When VGaRu₂ (space group P4/mmm, #123) is calculated with r2SCAN, the cell parameter a is 4.198 Å, the unit-cell edge length c is 3.030 Å, the ρ is 10.04 g cm⁻³ and the mean nearest-neighbour distance is 2.589 Å.
We ran r2SCAN on orthorhombic yttrium indate and found that its cell parameter a is 5.808 Å, its unit-cell parameter b is 8.119 Å, its unit-cell edge length c is 5.484 Å, its ρ is 6.466 g cm⁻³, its mean nearest-neighbour distance is 2.166 Å and its shortest In–X distance (X in the first shell) is 2.131 Å.
We ran r2SCAN+D3(BJ) on TiTe3 (space group P21/m) (at 8 GPa) and found that its cell parameter a is 5.690 Å, its unit-cell parameter b is 3.573 Å, its unit-cell edge length c is 9.371 Å, its ρ is 7.590 g cm⁻³, its mean nearest-neighbour distance is 2.759 Å and its shortest Ti–X distance (X in the first shell) is 2.749 Å.
We ran r2SCAN on MnAg₂AuS₄ (space group I4̄2m, #121) and found that its cell parameter a is 5.659 Å, its unit-cell edge length c is 10.78 Å, its ρ is 5.732 g cm⁻³, its mean nearest-neighbour distance is 2.310 Å, its shortest Mn–X distance (X in the first shell) is 2.201 Å and its maximum first-shell Mn–neighbour separation r_max is 2.201 Å.
We ran r2SCAN on In₄Al₂P₃Sb₃ (space group P3m1, #156) and found that its cell parameter a is 4.316 Å, its unit-cell edge length c is 21.16 Å, its ρ is 4.726 g cm⁻³ and its mean nearest-neighbour distance is 2.574 Å.
We ran r2SCAN on CsKAuP (space group P21/m) (at 4 GPa) and found that its cell parameter a is 6.023 Å, its unit-cell parameter b is 5.975 Å, its unit-cell edge length c is 6.468 Å, its ρ is 5.974 g cm⁻³, its mean nearest-neighbour distance is 2.858 Å and its shortest Au–X distance (X in the first shell) is 2.393 Å.
When Al4P2AsSb (space group R3m) (at 2 GPa) is calculated with r2SCAN, the cell parameter a is 3.991 Å, the unit-cell edge length c is 39.30 Å, the ρ is 3.369 g cm⁻³, the mean nearest-neighbour distance is 2.406 Å, the shortest Sb–X distance (X in the first shell) is 2.549 Å and the maximum first-shell Sb–neighbour separation r_max is 2.632 Å.
We ran PBEsol on Sn₂GePb₅ (space group Pm, #6) and found that its cell parameter a is 8.173 Å, its unit-cell parameter b is 4.695 Å, its unit-cell edge length c is 8.220 Å, its ρ is 7.513 g cm⁻³, its mean nearest-neighbour distance is 2.810 Å and its conventional unit-cell parameter β is 109.4 deg.
When Cu₄TiTe₄ (space group I4̄2m, #121) is calculated with r2SCAN, the cell parameter a is 5.956 Å, the unit-cell edge length c is 12.06 Å, the ρ is 6.308 g cm⁻³ and the mean nearest-neighbour distance is 2.570 Å.
We ran r2SCAN on In₇P₂As₃Sb₂ (space group R3m, #160) and found that its cell parameter a is 4.369 Å, its unit-cell edge length c is 75.08 Å, its ρ is 5.355 g cm⁻³, its mean nearest-neighbour distance is 2.636 Å, its shortest P–X distance (X in the first shell) is 2.566 Å and its maximum first-shell P–neighbour separation r_max is 2.634 Å.
When BiTeF (space group P3m1, #156) is calculated with HSE06+D3, the cell parameter a is 4.166 Å, the unit-cell edge length c is 5.089 Å, the ρ is 7.719 g cm⁻³, the mean nearest-neighbour distance is 2.681 Å, the shortest F–X distance (X in the first shell) is 2.529 Å and the maximum first-shell F–neighbour separation r_max is 2.529 Å.
We ran HSE06+D3 on YSeI (space group Pmmn, #59) (-1% biaxial strain in the (001) plane) and found that its cell parameter a is 4.183 Å, its unit-cell parameter b is 5.556 Å, its unit-cell edge length c is 9.315 Å, its ρ is 4.522 g cm⁻³, its mean nearest-neighbour distance is 2.877 Å and its shortest I–X distance (X in the first shell) is 3.021 Å.
When TiTaRuAl (space group Pmmm, #47) is calculated with r2SCAN, the cell parameter a is 3.413 Å, the unit-cell parameter b is 4.254 Å, the unit-cell edge length c is 4.258 Å, the ρ is 9.584 g cm⁻³ and the mean nearest-neighbour distance is 2.727 Å.
When YMgGa (space group P63mc) (at 4 GPa) is calculated with r2SCAN, the cell parameter a is 4.573 Å, the unit-cell edge length c is 7.038 Å, the ρ is 4.766 g cm⁻³, the mean nearest-neighbour distance is 2.797 Å and the ⟨d_NN⟩ (Mg site, 3-fold coordination) is 2.654 Å.
We ran r2SCAN on Ba₃SrNb₂O₉ (space group P3̄m1, #164) (-2.4% biaxial strain in the (0001) plane) and found that its cell parameter a is 5.814 Å, its unit-cell edge length c is 7.866 Å, its ρ is 5.980 g cm⁻³, its mean nearest-neighbour distance is 2.161 Å, its shortest Nb–X distance (X in the first shell) is 1.889 Å and its maximum first-shell Nb–neighbour separation r_max is 1.889 Å.
We ran r2SCAN+D3(BJ) on YHBr₂ (space group P6₃/mmc, #194) (-1.2% biaxial strain in the (0001) plane) and found that its cell parameter a is 3.771 Å, its unit-cell edge length c is 14.11 Å, its ρ is 4.772 g cm⁻³, its mean nearest-neighbour distance is 2.541 Å, its shortest Br–X distance (X in the first shell) is 2.905 Å and its maximum first-shell Br–neighbour separation r_max is 2.905 Å.
When AgHg₂AlSe₄ (space group I4̄2m, #121) is calculated with r2SCAN, the cell parameter a is 6.093 Å, the unit-cell edge length c is 11.64 Å, the ρ is 6.548 g cm⁻³ and the mean nearest-neighbour distance is 2.504 Å.
When trigonal elemental selenium (+3% biaxial strain in the (0001) plane) is calculated with r2SCAN+D3(BJ), the cell parameter a is 4.446 Å, the unit-cell edge length c is 4.962 Å, the ρ is 4.632 g cm⁻³, the mean nearest-neighbour distance is 2.375 Å, the shortest Se–X distance (X in the first shell) is 2.375 Å and the maximum first-shell Se–neighbour separation r_max is 2.375 Å. When unstrained Se (gray, P3121) is measured, a = 4.36, c = 4.95 Å (298 K). When unstrained Se (hexagonal, P3121) is measured, the density is 4.819 g/cm³ (293 K).
When Ti₃Se₂S₄ (space group C2/m, #12) (at 1 GPa) is calculated with r2SCAN+D3(BJ), the cell parameter a is 5.945 Å, the unit-cell parameter b is 10.29 Å, the unit-cell edge length c is 5.739 Å, the ρ is 4.064 g cm⁻³, the mean nearest-neighbour distance is 2.430 Å and the shortest Se–X distance (X in the first shell) is 2.525 Å.
When MgZr₃N (space group Pmmm, #47) is calculated with r2SCAN, the cell parameter a is 3.330 Å, the unit-cell parameter b is 4.427 Å, the unit-cell edge length c is 6.490 Å, the ρ is 5.415 g cm⁻³ and the mean nearest-neighbour distance is 2.435 Å.
We ran r2SCAN+rVV10 on ScInSb2S6 (space group R3m) (-1.5% biaxial strain in the (0001) plane) and found that its cell parameter a is 3.762 Å, its unit-cell edge length c is 55.66 Å, its ρ is 4.349 g cm⁻³, its mean nearest-neighbour distance is 2.609 Å, its shortest Sc–X distance (X in the first shell) is 2.478 Å and its maximum first-shell Sc–neighbour separation r_max is 2.752 Å.
When alpha-As2Te3 (space group C2/m) (+1% biaxial strain in the (001) plane) is calculated with HSE06+D3, the cell parameter a is 14.61 Å, the unit-cell parameter b is 4.032 Å, the unit-cell edge length c is 9.856 Å, the ρ is 6.125 g cm⁻³, the mean nearest-neighbour distance is 2.682 Å and the shortest Te–X distance (X in the first shell) is 2.624 Å. As measured, As2Te3 (C2/m) has a = 14.4 Å (300 K, on the paper's own axes). As measured, unstrained As2Te3 (monoclinic, C2/m) has a density of 6.25 g/cm³.
When TiPt4Al (space group Cmmm) (+3% biaxial strain in the (001) plane) is calculated with r2SCAN, the cell parameter a is 4.178 Å, the unit-cell parameter b is 11.52 Å, the unit-cell edge length c is 3.818 Å, the ρ is 15.45 g cm⁻³, the mean nearest-neighbour distance is 2.593 Å and the shortest Pt–X distance (X in the first shell) is 2.569 Å.
When K₂HgGeSe₄ (space group I4̄2m, #121) is calculated with HSE06, the cell parameter a is 8.122 Å, the unit-cell edge length c is 6.930 Å, the ρ is 4.848 g cm⁻³ and the mean nearest-neighbour distance is 2.673 Å.